Computed values

amorphous In2O3, In atom (bonded to 6 O at 2.09 to 2.24 Å), defect-free, quenched sample 1
functional: r2SCAN with semicore states
remark: such values missed their lab check, which had only other elements; a learned potential made the glass
quadrupole coupling C_Q of ¹¹⁵In: -106 MHz

amorphous multicomponent oxide with In, Ga and Zn cations in a mole ratio of 1:1:4, In atom (bonded to 5 O; 2.80 Å from the defect) at interstitial H (charge -1; as a hydroxyl; nearest metals Zn at 2.5 Å, Zn at 2.6 Å, In at 2.7 Å, In at 2.8 Å and Zn at 2.9 Å)
functional: DFT-r2SCAN
remark: such values missed their lab check, which had only other elements; a learned potential made the glass; it may ionize in a larger cell; metals trap two of the electrons, and in HSE06 such forms are almost never as stable as charge +1; the sign means little, as η is near 1
quadrupole coupling C_Q of ¹¹⁵In: -130 MHz
field-gradient asymmetry η: 0.95

amorphous InGaZnO4 of low density (5.53 g/cm³), In atom (bonded to 5 O; 3.79 Å from the defect) at an O vacancy holding one H (charge -1; as H on metal; the missing O was bonded to 1 Ga and 2 Zn; nearest metals Zn at 1.8 Å, Zn at 2.5 Å, Ga at 2.7 Å, Zn at 3.4 Å and Ga at 3.8 Å)
functional: HSE06 on r2SCAN geometries
remark: such values missed their lab check, which had only other elements; a learned potential made the glass; metals trap two of the electrons, and in HSE06 such forms are almost never as stable as charge +1
quadrupole coupling C_Q of ¹¹⁵In: -284 MHz

amorphous multicomponent oxide with In, Ga and Zn cations in a mole ratio of 5:1:3, In atom (bonded to 6 O at 2.12 to 2.44 Å), defect-free, quenched sample 3
functional: r2SCAN with semicore states
remark: such values missed their lab check, which had only other elements; a learned potential made the glass
quadrupole coupling C_Q of ¹¹⁵In: 228 MHz

amorphous In-Zn oxide (In:Zn = 5:1), In atom (bonded to 5 O; to 6 O without the defect; 2.50 Å from the defect) at an O vacancy (charge +2; the missing O was bonded to 4 In; nearest metals In at 2.3 Å, In at 2.5 Å, In at 2.6 Å, In at 2.7 Å and Zn at 3.2 Å)
functional: HSE06 on r2SCAN geometries
remark: such values missed their lab check, which had only other elements; a learned potential made the glass
quadrupole coupling C_Q of ¹¹⁵In: -135 MHz

amorphous multicomponent oxide with In, Ga and Zn cations in a mole ratio of 10:1:1, In atom (bonded to 5 O at 2.02 to 2.37 Å), defect-free, quenched sample 3
functional: r2SCAN with semicore states
remark: such values missed their lab check, which had only other elements; a learned potential made the glass
quadrupole coupling C_Q of ¹¹⁵In: -361 MHz

amorphous indium gallium oxide with an atomic In:Ga ratio of 3:1, In atom (neighbours O at 2.13, 2.14, 2.16 and 2.18 Å; H at 1.77 Å; nearest metal In at 3.18 Å; 1.77 Å from the defect) at interstitial H (charge -1; as H on metal; nearest metals In at 1.8 Å, In at 2.0 Å, Ga at 3.3 Å, Ga at 3.4 Å and Ga at 3.5 Å)
functional: DFT-r2SCAN
remark: such values missed their lab check, which had only other elements; a learned potential made the glass; usually not the lowest form at this charge; includes a lasting rearrangement of the glass
quadrupole coupling C_Q of ¹¹⁵In: -247 MHz
field-gradient asymmetry η: 0.20

amorphous In-Zn oxide (In:Zn = 2:1), In atom (bonded to 6 O; 2.26 Å from the defect) at an O vacancy holding one H (charge +1; as H on metal; the missing O was bonded to 3 In and 1 Zn; nearest metals Zn at 2.2 Å, In at 2.2 Å, In at 2.3 Å, In at 2.3 Å and Zn at 3.4 Å)
functional: DFT-r2SCAN
remark: such values missed their lab check, which had only other elements; a learned potential made the glass
quadrupole coupling C_Q of ¹¹⁵In: 259 MHz
field-gradient asymmetry η: 0.76

amorphous multicomponent oxide with In, Ga and Zn cations in a mole ratio of 4:2:3, In atom (bonded to 4 O; to 5 O without the defect; 2.47 Å from the defect) at an O vacancy (charge +2; the missing O was bonded to 2 In and 2 Zn; nearest metals In at 2.2 Å, Zn at 2.3 Å, Zn at 2.4 Å, In at 2.5 Å and In at 3.4 Å)
functional: HSE06 on r2SCAN geometries
remark: such values missed their lab check, which had only other elements; a learned potential made the glass
quadrupole coupling C_Q of ¹¹⁵In: -218 MHz

amorphous multicomponent oxide with In, Ga and Zn cations in a mole ratio of 3:1:1, In atom (neighbours O at 2.04, 2.12, 2.23, 2.25 and 2.46 Å; H at 1.96 Å; nearest metal Ga at 3.00 Å; 1.96 Å from the defect) at interstitial H (charge -1; as H on metal; nearest metals In at 2.0 Å, In at 2.0 Å, In at 2.8 Å, In at 2.9 Å and In at 3.0 Å)
functional: DFT-r2SCAN
remark: such values missed their lab check, which had only other elements; a learned potential made the glass; usually not the lowest form at this charge; includes a lasting rearrangement of the glass; the sign means little, as η is near 1
quadrupole coupling C_Q of ¹¹⁵In: -280 MHz
field-gradient asymmetry η: 0.98

amorphous multicomponent oxide with In, Ga and Zn cations in a mole ratio of 2:1:1, In atom (bonded to 5 O at 2.06 to 2.17 Å), defect-free, quenched sample 1
functional: LAK on r2SCAN geometries
remark: such values missed their lab check, which had only other elements; a learned potential made the glass
quadrupole coupling C_Q of ¹¹⁵In: -168 MHz

amorphous multicomponent oxide with In, Ga and Zn cations in a mole ratio of 4:1:1, In atom (neighbours O at 2.05, 2.07, 2.17, 2.23 and 2.29 Å; nearest metal Zn at 3.08 Å; 2.73 Å from the defect) at interstitial H (charge +1; as a hydroxyl; nearest metals Zn at 2.4 Å, In at 2.5 Å, In at 2.6 Å, In at 2.7 Å and In at 2.7 Å)
functional: HSE06 on r2SCAN geometries
remark: such values missed their lab check, which had only other elements; a learned potential made the glass
quadrupole coupling C_Q of ¹¹⁵In: 336 MHz
field-gradient asymmetry η: 0.87

amorphous indium zinc oxide with an atomic In:Zn ratio of 1:2, In atom (bonded to 5 O at 2.09 to 2.23 Å), defect-free, quenched sample 2
functional: DFT-r2SCAN
remark: such values missed their lab check, which had only other elements; a learned potential made the glass
quadrupole coupling C_Q of ¹¹⁵In: 194 MHz
field-gradient asymmetry η: 0.63

amorphous In-Ga-Zn oxide (In:Ga:Zn = 3:1:2), In atom (bonded to 6 O; 3.88 Å from the defect) at an O vacancy (charge +2; the missing O was bonded to 2 In, 1 Ga and 1 Zn; nearest metals In at 2.1 Å, In at 2.3 Å, Ga at 2.4 Å, Zn at 2.9 Å and Ga at 3.3 Å)
functional: LAK on r2SCAN geometries
remark: such values missed their lab check, which had only other elements; a learned potential made the glass; includes a lasting rearrangement of the glass
quadrupole coupling C_Q of ¹¹⁵In: 223 MHz

amorphous multicomponent oxide with In, Ga and Zn cations in a mole ratio of 2:2:1, In atom (bonded to 5 O at 2.04 to 2.24 Å), defect-free, quenched sample 3
functional: LAK on r2SCAN geometries
remark: such values missed their lab check, which had only other elements; a learned potential made the glass
quadrupole coupling C_Q of ¹¹⁵In: 192 MHz

amorphous indium zinc oxide with an atomic In:Zn ratio of 1:1, In atom (bonded to 6 O at 2.06 to 2.23 Å), defect-free, quenched sample 1
functional: HSE06 on r2SCAN geometries
remark: such values missed their lab check, which had only other elements; a learned potential made the glass
quadrupole coupling C_Q of ¹¹⁵In: 158 MHz

amorphous indium gallium oxide with an atomic In:Ga ratio of 1:1, In atom (with a share of the trapped electrons; neighbours O at 2.12, 2.16, 2.20 and 2.24 Å; nearest metal In at 2.87 Å; 2.98 Å from the defect) at interstitial H (charge -1; as a hydroxyl; nearest metals In at 2.7 Å, In at 2.7 Å, Ga at 2.9 Å, In at 3.0 Å and In at 3.0 Å)
functional: DFT-r2SCAN
remark: such values missed their lab check, which had only other elements; a learned potential made the glass; metals trap two of the electrons, and in HSE06 such forms are almost never as stable as charge +1
quadrupole coupling C_Q of ¹¹⁵In: 164 MHz
field-gradient asymmetry η: 0.26

amorphous In-Zn oxide (In:Zn = 1:3), In atom (neighbours O at 2.06, 2.14, 2.22 and 2.28 Å; H at 1.77 Å; nearest metal Zn at 3.04 Å; 1.77 Å from the defect) at an O vacancy holding two H (charge 0; as two H on metals; the missing O was bonded to 3 In and 1 Zn; nearest metals In at 2.1 Å, Zn at 2.1 Å, In at 2.2 Å, In at 2.6 Å and Zn at 2.9 Å)
functional: HSE06 on r2SCAN geometries
remark: such values missed their lab check, which had only other elements; a learned potential made the glass
quadrupole coupling C_Q of ¹¹⁵In: -293 MHz
field-gradient asymmetry η: 0.69

amorphous indium gallium oxide with an atomic In:Ga ratio of 2:1, In atom (neighbours O at 2.09, 2.10, 2.17 and 2.26 Å; H at 1.77 Å; nearest metal In at 3.24 Å; 1.77 Å from the defect) at an O vacancy holding one H (charge +1; as H on metal; the missing O was bonded to 2 In and 1 Ga; nearest metals In at 1.9 Å, In at 2.1 Å, Ga at 2.6 Å, Ga at 3.1 Å and Ga at 3.3 Å)
functional: HSE06 on r2SCAN geometries
remark: such values missed their lab check, which had only other elements; a learned potential made the glass
quadrupole coupling C_Q of ¹¹⁵In: -206 MHz
field-gradient asymmetry η: 0.51